Simulation summary

[r²SCAN] Ca3Ru2O7 (Cmc21), (100) surface: work function Φ = 2.6 eV
[PBEsol] Pt5 Sc1 V4 (211) surface (P4/m): work function Φ = 4.7 eV
[r²SCAN] Fe6SiB (P21/m), (11-1) surface: work function Φ = 4.1 eV
[r²SCAN] barium digermanide (11-20) surface (P-3m1): work function Φ = 3.1 eV